crystal; symmetry; system; functional; remark; result
the aqueous cleavage of the Si-As bond of Si(OH)3-AsH2 (a cluster model of arsenic-doped silicon) by water; -; 3 further explicit waters, in pure water, associative path; ωB97M-V/SMD//B3LYP-D4; "this method missed its lab check; in ωB97M-V/SMD it lies below a neighboring minimum, so is no barrier from that side"; "Gibbs free energy of the first transition state (Si-O bond formation) relative to the separated reactants at 25 °C 57.2 kJ/mol; ΔG(separated reactants → TS3) at 25 °C with 2 H transfers in TS3 63.0 kJ/mol"
gas-phase dissociation SiH2(OEt)2 → SiH2(OEt) + OEt; -; -; CCSD(T)//ωB97X-D3(BJ); "not checked against measurements; a structure keeps a stray imaginary mode"; bond dissociation energy at 0 K 5.10 eV
the aqueous cleavage of the Ga-O bond of Ga(OH)2(H2O)-OIn(OH)2(H2O) (a cluster model of an oxide of In, Ga, Zn or Sn, such as IGZO or ITO) by HF; -; 3 further explicit waters, etchant at 1 mol/L, a path on which the metal first binds the new group; LC-ωPBE-D3(BJ)/SMD//B3LYP-D4; "this method missed its lab check; the metal has fewer neighbors than in many solids, so may react far more easily than its film; the metal may hold too few waters; ωB97M-V's barriers on metals are below measured ones; forms with a further bridge, which can be much lower, were left out"; "ΔG‡ at 25 °C (maximum rise in G from the reactants or any prior minimum) 31.9 kJ/mol; log10 k (Eyring, per bond, k in s⁻¹, 25 °C, 1 M etchant) 7.2"
the gas-phase reaction Mo(NH2)6 → Mo(NH2)5 + NH2; -; -; ωB97M(2)//PBE0-D3(BJ); not checked against measurements; bond dissociation energy at 298 K (as an enthalpy) 169.3 kJ/mol
gas-phase reaction ZnH(SiH3) → ZnH + SiH3; -; -; r²SCAN-D4//PBE0-D3(BJ); -; bond dissociation energy at 298 K (as an enthalpy) 271.7 kJ/mol
Si; Fd-3m; Pt on Si's site at the 90° Shockley partial, Burgers vector 1/6⟨112⟩, line along ⟨110⟩, glide plane (111), core structure: glide set, with the double-period reconstruction, one defect per 15.4 Å of line; DFT-r2SCAN; -; "nearest-neighbor distance of Pt at the dislocation core, charge state 0 2.32 angstrom; Loewdin partial charge of the platinum atom at the dislocation core, for overall defect charge 0 0.38 e; distance of the lowest-energy site from the dislocation core centre, charge state 0 2.6 angstrom; excess Voronoi volume of its most stable site in the clean dislocation core, for charge state 0 3.5 %"
(110) surface of molybdenum with a 2×1 superstructure of oxygen in threefold hollows at half-monolayer coverage; -; "surface Mo atom (bonded to O and 10 Mo, and to C of the adsorbate; 1.0 Å below the adsorbate-free surface's top heavy atom) beside intact adsorbed Mo(CO)6, at a coverage of 0.89/nm²"; r²SCAN ΔSCF on r²SCAN+rVV10 geometries; "its lab check passed, but had no case like this; at best metastable, as a reacted form is lower"; "binding energy of the Mo 3d5/2 photoemission line (zero at the Fermi level, calibrated using one measured line) 228.00 eV; binding energy offset of the molybdenum 3d5/2 photoemission peak from the substrate's own peak 0.10 eV; Mo 3d5/2 BE shift from the substrate line (initial-state part only) 0.18 eV; final-state contribution to the Mo 3d5/2 core-level shift relative to the substrate peak -0.08 eV"
single substitutional Si impurity in the surface plane of Ru(0001); -; -; RPBE on rescaled rev-vdW-DF2 geometries; the same calculation in rev-vdW-DF2 missed its lab check on pure metals; "energy to replace one ruthenium atom with silicon using the elemental solids as reservoirs -1.51 eV; segregation energy relative to the equivalent site 4.2 Å below the surface (negative if this site is favored) -1.17 eV"
oxidation of the In–Sb bond in the InSb cluster model In(OH)2(H2O)-SbH2 by Br2 in aqueous solution; -; 3 further explicit waters, etchant at 1 mol/L; ωB97M-V/C-PCM//B3LYP-D4; "this method missed its lab check; includes the metal's uptake of water; the metal may hold too few waters"; "complexation free energy at 25 °C (reactant complex minus separated reactants) 27.6 kJ/mol; Gibbs free energy of the product complex relative to the separated reactants at 25 °C -284.1 kJ/mol"
PtClF5···AlCl2F product complex formed by gas-phase ligand exchange between PtF6 and AlCl3; -; triplet spin state; PBE0-D3(BJ)//ωB97X-D3(BJ); "not checked against measurements; strong spin-orbit coupling is left out"; H_rel (298 K, separated reactants as zero) -266.5 kJ/mol
elementary step HCN* + * → CH* + N* on NbSi2(10-12) with Si termination; -; -; harmonic transition-state theory on r²SCAN+rVV10//rev-vdW-DF2; "the same calculation in rev-vdW-DF2 missed its lab check on barriers; the surface itself rearranges; the barrier may be far too high, as the path may not begin at the reactant's lowest pose"; log10 k_b (s⁻¹ per site, unit coverages) at 300 °C -2.6
bare Ru(0001) versus amorphous Al2O3 with 7.2 OH per nm²; -; initial uptake of tetrakis(dimethylamido)titanium with no inhibitor, precursor at 10 Pa; transition-state theory on rev-vdW-DF2//r²SCAN+rVV10 (no better than guessing on published processes); "this method missed its lab check on sticking probabilities; first steps on ideal surfaces, not a film's selectivity; one patch of a glass that a learned potential made; the slab has a lower form; this approach missed its lab check on selectivity; uptake on Ru(0001) may be too high"; log10 of the ratio of the uptake rate on Ru(0001) to that on Al2O3 at 150 °C 0.2
gas-phase DEA channel ZnCl2(thf) + e⁻ → ZnCl2⁻ + THF; -; thf: tetrahydrofuran; B2GP-PLYP-D3(BJ)//ωB97X-D3(BJ); not checked against measurements; thermochemical threshold E_th(0 K) -0.24 eV
Al(C2H5)3 adsorbed on the Al-terminated RuAl(100) surface; -; -; rev-vdW-DF2; this method missed its lab check on binding energies; "harmonic free energy of adsorption at 10 Pa and 200 °C -0.17 eV; harmonic free energy of adsorption at 10 Pa and 300 °C 0.14 eV; harmonic free energy of adsorption at 10 Pa and 400 °C 0.44 eV"
In-doped tetragonal (P42/nmc) HfO2 with In on 6.25% of cation sites and compensating vacancies on 1.56% of O sites; -; on a (001) polar-phase template at 0% epitaxial strain, in its own energetically favored orientation, one Hf30In2O63 quasirandom configuration; DFT-PBEsol; "not checked against measurements; the tetragonal cell is distorted, and is tetragonal only on average"; "pseudocubic lattice parameter, shortest axis 5.028 angstrom; middle pseudocubic lattice parameter 5.078 angstrom; longest pseudocubic lattice parameter 5.231 angstrom"
gas-phase reaction InMeCl2 → InMeCl + Cl; -; -; a collision-limit estimate on CCSD(T)//PBE0-D3(BJ); not checked against measurements; "log10 of an upper bound on the high-pressure rate constant in s⁻¹ at 200 °C -24.5; log10 of an upper bound on the high-pressure rate constant in s⁻¹ at 300 °C -17.2; log10 of an upper bound on the high-pressure rate constant in s⁻¹ at 400 °C -12.0"